First-principles data

formula, symmetry, theory, result
Fe4S4Ti, I4/m, PBEsol, elastic stiffness constant C44 56.22 GPa; maximum phonon frequency at Γ (simulation cell) 442.6 cm-1; largest single-site spin moment (m_max) 1.198 Bohr magnetons; enthalpy of mixing ΔH_mix from the I4/m end members Ti5S4 and Fe5S4 72.09 meV per atom
AlSiCN, P3m1, r2SCAN, heat of formation -0.99 eV per atom